{"compound": "germanium (Ge)", "system": "complex formed by a substitutional S dopant and an O interstitial defect, at the measured lattice, charge +1, spin 1/2, about C1 symmetry, nucleus: Ge with 4 Ge at 2.44 to 2.45 Å, 3.92 Å from the atom with the most spin", "method": "HSE", "remark": "the isotropic part lacks core polarization", "isotropic component of the germanium-73 hyperfine tensor [MHz]": -24.4, "⁷³Ge axial hyperfine parameter b (defined by A∥ = a + 2b) [MHz]": -1.53}